First-principles data

Within DD-r2SCAN, N on O's site next to N on O's site in HfSiO4 (space group I41/amd) (in its lowest form at each charge) (remark: not checked against measurements) is found to have an Ω_rel at q = 0 of 1.6 Å3, a rate of change of formation energy with (001) in-plane biaxial tensile strain at charge 0 of 37 meV/%, a rate of change of the formation energy with uniaxial-stress tensile strain along [100], q = 0, lowest value over orientations of -11 meV/% and a maximum ∂E_form/∂ε over orientations, uniaxial tension along [100] with lateral relaxation, charge state 0 of 46 meV/%.

Within PBEsol on HSE06 geometries, F at the N position next to Mn at the Ga position in wurtzite GaN (charge +1, spin 5/2, about Cs symmetry, nucleus: Ga with 4 N at 1.92 to 1.96 Å, 3.08 Å from the atom with the most spin, mean of 2 alike) is found to have a net unpaired spin inside the atomic Voronoi polyhedron of 0.013 electrons.

the gas-phase dissociation PtCl2(cod)⁺ → PtCl(cod) + Cl⁺ (cod: 1,5-cyclooctadiene) was studied in ωB97M-V//ωB97X-D3(BJ) (remark: not checked against measurements), where its 0 K dissociation energy equals 7.77 eV.

Be diffusion by exchange with a vacancy in V2AlC (space group P63/mmc, #194) (on the Al sublattice, in a pair with one Al vacancy) was studied in PBEsol on r2SCAN geometries (remark: not checked against measurements; activation energies built on it missed their lab check), where its migration energy in the (001) plane equals 0.83 eV and its highest transition-state energy among the impurity hops, referenced to the ground-state impurity–vacancy complex equals 0.78 eV.

Within one-shot HSE06 on r2SCAN+rVV10 orbitals and geometries, a free-standing (001) slab of polar orthorhombic (Pca21) Hf0.5Zr0.5O2 with 6 cation layers (polar axis c, Hf and Zr in alternate planes, 1×2 cell, with 2 × (OH⁻ added on the positive face and H⁺ added on the negative face), doped with 1 Y for Hf and 1 interstitial H per 53 Å² cell, dopants in the middle layers) (remark: not checked against measurements) is found to have an Y incorporation energy (sources: bixbyite Y2O3 and H2O, sink: monoclinic HfO2) of 0.067 eV per Y.

Nb on a lattice site in diamond cubic Si was studied in DFT-r2SCAN, where its off-center distance of the Nb dopant, charge state 0 equals 0.28 angstrom.

Within r2SCAN+rVV10, the reaction Si-O + CH3OH → Si-OCH3 + H-O of one molecule with one Si-O bond in organosilicate glass (SiCOH) with CH2 as a quarter of its bridges (modelled as Si32C16O48H32) (at one 1.62 Å bond picked as typical, with the attacked Si bonded to 4 O, and the leaving O to 2 Si at an angle of 128° to the bond, with the molecule beside it, before it reacts) (remark: the glass is a bond-switching model) is found to have a Si–O distance for the scissile bond (attacked to departing atom) of 1.62 angstrom, an interatomic distance from the attacked Si center to the O of the reacting molecule of 6.03 angstrom, an interatomic distance between the reacting molecule's O and the migrating H of 0.97 angstrom and a d(O_leaving–H_transferred) of 6.21 angstrom.

An O atom (of a hydroxyl; neighbours Ga at 1.93 Å (which has 4 O), In at 2.21 Å (5 O); H at 0.974 Å; 0.97 Å from the defect) at interstitial H (charge +1; as a hydroxyl; nearest metals Ga at 2.4 Å, Ga at 2.6 Å, In at 2.6 Å, Zn at 2.8 Å and In at 3.3 Å) in amorphous InGaZnO_x (In/Ga/Zn molar ratio 1/4/1) (convolved with a 1 eV broadening function, energies calibrated on the observed peak of ZnO) was studied in r2SCAN with a full core hole (remark: not checked against measurements; a learned potential made the glass; includes a lasting rearrangement of the glass), where its oxygen K-edge photoabsorption cross section at peak 1 of 2 equals 1.38 Mb and its oxygen K-edge photoabsorption cross section at peak 2 of 2 equals 0.46 Mb.

Within ωB97X-D3(BJ), the gas-phase reaction Hf(CH3O)2(OH)2 + H2O → Hf(CH3O)(OH)3 + CH3OH is found to have a ΔrS(298 K, 1 bar) of 16.8 J/(mol K) and a zero-point energy difference (products minus reactants) of 1.6 kJ/mol.

Within DD-PBE0 on HSE06 geometries, N at the O position next to the Li interstitial in beta-Ga2O3 (+1 charge state, spin-1/2, at the O site with 3 Ga neighbors at an average distance of 1.87 Å, near-C1 symmetry) is found to have a combined contribution of all gallium atoms to the net spin magnetisation of -0.01 electrons, a combined contribution of all lithium atoms to the net spin magnetisation of 0.00 electrons, a combined contribution of all nitrogen atoms to the net spin magnetisation of 0.89 electrons and a combined contribution of all oxygen atoms to the net spin magnetisation of 0.12 electrons.

Os at the Al position in Mo3Al (space group Pm-3n, #223) was studied in DFT-r2SCAN (remark: not checked against measurements), where its Os impurity formation energy, referenced to bulk Os and bulk Al equals 1.65 eV.

Within r2SCAN+rVV10, the etch step (*Ge)2(*GeH)Ge• + Cl2(g) → (*Ge)2(*GeH)GeCl + Cl(g) (the dangling bond taking Cl from Cl2) on dimerized Ge(100)-(2×1) with one terminal Ge-H bond per dimer atom (cell area 1.28 nm²) (remark: its k-points omit Γ, so the gap may be too wide) is found to have a position of the slab's highest filled level prior to reaction, with the vacuum level set to zero of -4.93 eV and an E_LUMO − E_vac of the slab before reaction of -4.18 eV.

Within DFT-r2SCAN, an ordered alloy with Zn substituting for 1 of 16 Mo atoms in Mo (space group Im-3m, #229) (Mo15Zn (Pm-3m), neutral cell, [100] uniaxial tension with lateral and shear stresses relaxed) is found to have an interatomic distance for the most elongated Mo–Mo neighbor pair under 0% tensile strain of 3.172 angstrom, an interatomic distance for the most elongated Mo–Mo neighbor pair under 1% tensile strain of 3.206 angstrom, an interatomic distance for the most elongated Mo–Mo neighbor pair under 2.5% tensile strain of 3.259 angstrom, an interatomic distance for the most elongated Mo–Mo neighbor pair under 5% tensile strain of 3.348 angstrom, an interatomic distance for the most elongated Mo–Mo neighbor pair under 7.5% tensile strain of 3.435 angstrom and an interatomic distance for the most elongated Mo–Mo neighbor pair under 10% tensile strain of 3.520 angstrom.

Within DFT-HSE06, V_O defect in amorphous In-Si-Zn oxide, In/Si/Zn = 3/1/2 (3-site average, 2 In + 1 Si around O) (remark: a learned potential made the glass; not checked against measurements; the RPA puts such levels lower in energy; leaves out sites that trap nothing; some of its traps are shallow in r2SCAN, and may ionise in a larger cell) is found to have a depth of the ε(+2/0) transition level below the CBM, after any downhill hop at each charge of -0.44 eV.

Within HISS, Ti on Ga's site with added H near the interface of amorphous Al2O3 on β-Ga2O3(-201) (2.3 Å into β-Ga2O3 from interface 1) (remark: one site in one model; its depth differs with its charge; not checked against measurements) is found to have a H binding energy at fixed charge state q = +1 (free-atom reference, positive = bound) of 2.38 eV, a H binding energy at fixed charge state q = 0 (free-atom reference, positive = bound) of 0.10 eV, a binding energy (positive if bound) relative to a free H atom (Fermi level at the VBM of β-Ga2O3) of 5.95 eV, a binding energy (positive if bound) relative to a free H atom (Fermi level at mid-gap of β-Ga2O3) of 3.28 eV and a binding energy (positive if bound) relative to a free H atom (Fermi level at the CBM of β-Ga2O3) of 1.14 eV.

Within PBEsol on HSE06 geometries, F on O's site next to In on Sn's site in rutile SnO2 (space group P42/mnm) (charge +1, spin 1/2, about Cs symmetry, nucleus: O with 2 Sn at 2.17 to 2.18 Å and 1 In at 2.29 Å, with the most spin) is found to have a ¹⁷O isotropic hyperfine coupling constant of -16.5 MHz, an A_dip(¹⁷O) (A∥ = A_iso + 2A_dip) of -61.9 MHz, an oxygen-17 quadrupole coupling constant (QCC) of -2.52 MHz and a net unpaired spin inside the atomic Voronoi polyhedron of 0.436 electrons.

the product complex of the gas-phase ligand exchange ScBr3 + Al(N(CH3)2)3 → Sc(N(CH3)2)Br2 + Al(N(CH3)2)2Br (singlet) was studied in ωB97X-D3(BJ), where its ΔS(298 K, 1 bar) relative to separated reactants equals -197.3 J/(mol K), its d(Sc–N) of the additional bond between the reactants equals 2.13 angstrom, its order of the additional scandium-nitrogen bond between the two reacting species from Mayer analysis equals 0.61 and its total Hirshfeld charge of the reactant 1 fragment equals -0.23 e.

Si at the Zr position next to the O vacancy in monoclinic ZrO2 (space group P21/c, #14) (q = 0, 3-fold coordinated O site, host O–Zr bond lengths 2.05–2.16 Å) was studied in DFT-r2SCAN (remark: such values missed their lab check, which had only other elements), where its Zr 3d binding energy shift relative to defect-free bulk in the initial-state approximation (single atom 2.4 Å from the defect centre) equals 0.01 eV, its Zr 3d binding energy shift relative to defect-free bulk in the initial-state approximation (single atom 3.1 Å from the defect centre) equals 0.29 eV and its Zr 3d binding energy shift relative to defect-free bulk in the initial-state approximation (single atom 3.8 Å from the defect centre) equals 0.00 eV.

the gas-phase reaction CH2CCHNH2 → CH2CCNH + H2 was studied in r2SCAN+rVV10//PBE0-D3(BJ) (remark: not checked against measurements), where its reaction enthalpy ΔrH at T = 298 K equals 129.0 kJ/mol.

Within r2SCAN+rVV10, rutile TiO2 codoped with 1 Sr_Ti and 2 Ta_Ti per 16 f.u. (lowest-energy config. found, stress = 0, SG P1, ideal rutile axes, a ≤ b) (remark: this method missed its lab check; the rutile cell can't hold a distortion that may lower it; the cell is polar, so this may be a frozen ferroelectric's response; undoped rutile TiO2 comes out much too soft) is found to have a soft phonon frequency for polarization along a of 145 cm⁻¹, a soft phonon frequency for polarization along b of 66 cm⁻¹, a soft-mode frequency (E ∥ c) of 78 cm⁻¹, a relative weight of the soft mode in the phonon part of the permittivity (E ∥ a) of 0.14, a ratio of the soft-mode dielectric strength to the ionic permittivity along b of 0.12 and a relative contribution of the soft mode to the lattice dielectric constant along c of 0.40.

interstitial H near the pseudomorphic Al0.5Ga0.5N/GaN(0001) interface (2.6 Å into the Al0.5Ga0.5N from interface 2, the N face, (000-1), of GaN against Al0.5Ga0.5N, bonded to 1 Ga + 1 N at charge +1, bonded to 1 Al + 2 Ga at charge -1) was studied in DFT-HSE06 (remark: one site in one model; this method missed its lab check), where its isotropic H-1 hyperfine coupling constant of the atom with the largest spin density, charge state 0 equals 1199.5 MHz.

An O atom (bonded to 2 Si and Co of the surface) of reacted RuO4 (split into O3Ru (on Co and Si) and O (on Co and Si)) on CoSi2(111) (bare, Si-Co-Si termination) (adsorbed at an areal density of 0.91/nm²) was studied in r2SCAN ΔSCF on r2SCAN+rVV10 geometries (remark: not checked against measurements; other products may be lower), where its O 1s BE shift (after adding the work function of the surface without adsorbates, reference: O attached to Ru in RuO4 vapor) equals -3.38 eV, its O 1s BE shift, initial-state part (adsorbate-free surface WF added, reference: O bonded to Ru in gas-phase RuO4) equals -1.21 eV and its O 1s BE shift due to final-state effects, referenced to O bound to Ru in RuO4 vapor (WF of the adsorbate-free surface added to the BE) equals -2.17 eV.

Within DD-PBE0 on HSE06 geometries, Si on Hf's site next to a vacancy of O in HfO2 (space group Pca21) (charge -1, spin 1/2, on the O site with 3 Hf at a mean 2.10 Å, about C1 symmetry, nucleus: Si with 2 O at 1.74 to 1.75 Å, part of the defect and with the most spin) (remark: the electron may be partly the host's own) is found to have a net unpaired spin inside the atomic Voronoi polyhedron of 0.490 electrons.

Within r2SCAN-D4//ωB97X-D3(BJ), gaseous ZrCl3(hfac) (name: trichloro(hexafluoroacetylacetonato)zirconium) (remark: not checked against measurements) is found to have an ionization energy without geometry relaxation of 10.15 eV, an IE_ad of 9.92 eV, a VEA of 2.46 eV, an adiabatic electron affinity (EA_a) of 3.16 eV and a vertical photodetachment energy of the anion of 3.68 eV.

Within r2SCAN ΔSCF on r2SCAN+rVV10 geometries, a C atom (bonded to 3 H and In; one of 3 alike) of intact adsorbed InMe3 on AlN(10-10) fully covered with Al-NH2 and N-H groups (one NH2 per top Al, one H per top N) (adsorbed at an areal density of 1.08/nm²) (remark: its lab check passed, but had no case like this) is found to have a C 1s BE (vs. E_vac of the adsorbate-free surface, one-point calibration to experiment) of 287.49 eV.

Within HSE06 on r2SCAN geometries, a Ga atom (bonded to 4 O; 3.66 Å from the defect) at an O vacancy (charge +2; the missing O was bonded to 3 Ga; nearest metals Ga at 1.6 Å, Ga at 2.4 Å, Ga at 3.1 Å, In at 3.3 Å and Ga at 3.6 Å) in amorphous In-Ga oxide (In:Ga = 1:5) (remark: such values missed their lab check; a learned potential made the glass; includes a lasting rearrangement of the glass; the sign means little, as η is near 1) is found to have a ⁷¹Ga quadrupolar coupling constant C_Q of -14.4 MHz.

Within ωB97M-V//ωB97X-D3(BJ), gaseous SeH(NiPr2) (name: (diisopropylamido)hydridoselenium) (remark: the ion is at best metastable) is found to have a cation relaxation energy (E_relaxed − E_neutral geometry) of -0.96 eV.

Within r2SCAN+rVV10, HfO2 (orthorhombic, Pca21, polar) with 6.25% of the anions replaced by S (no external stress, supercell composition Hf32O60S4) is found to have a mean BEC of Hf of 5.22 e, a mean BEC of O of -2.65 e and a mean BEC of S of -1.95 e.

C bound to the Nb vacancy in NbSi2 (space group P6222, #180) (C at a site neighboring 4 Si) was studied in DFT-r2SCAN (remark: rough, from a coarse k-mesh), where its defect relaxation volume equals -0.6 Å3.

Within HSE06 on r2SCAN geometries, an O atom (bonded to 1 In and 2 Ga; 3.56 Å from the defect) at an O vacancy (charge 0; the missing O was bonded to 1 In and 2 Ga; nearest metals Ga at 1.5 Å, In at 1.6 Å, Ga at 2.6 Å, Ga at 3.3 Å and In at 3.4 Å) in amorphous In-Ga oxide (In:Ga = 1:1) (remark: such values missed their lab check; a learned potential made the glass) is found to have a ¹⁷O C_Q of 5.48 MHz.

A Hf atom (bonded to 6 O at 2.02 to 2.71 Å and 1 N at 2.14 Å; bonded to the added N; 3.0 Å into the orthorhombic Hf0.5Zr0.5O2 from the electrode's outer plane that the polarization points away from) at N on O's site (1.3 Å outside the electrode's outer plane that the polarization points away from) in a stack of orthorhombic-phase Hf0.5Zr0.5O2 layer contacted on both sides by W(001), with oxygen added at 6.0 atoms nm⁻² was studied in LAK ΔSCF on r2SCAN geometries (remark: atoms' shifts narrowly missed their lab check; one small model of the interface; the stack has a lower, rebuilt form; the shift's zero is unsure by a few tenths of an eV; the frozen core made Hf's shifts 21% too large in test molecules), where its chemical shift of the Hf 4f line relative to its mean in defect-free orthorhombic Hf0.5Zr0.5O2 3 to 5.5 Å from the metal equals -0.48 eV.

Within r2SCAN+rVV10, layered h-AlN (constrained flat) with 12.5 cat.% Mg and charge-compensating nitrogen vacancies (4.17% of N sites) (zero pressure, one Al42Mg6N46 SQS) is found to have an effective coordination number of aluminum of 4.6, an average length of bonds to Al of 1.944 angstrom, an effective coordination number of magnesium of 4.0, an average length of bonds to Mg of 2.029 angstrom, an effective coordination number of nitrogen of 4.6 and an average length of bonds to N of 1.952 angstrom.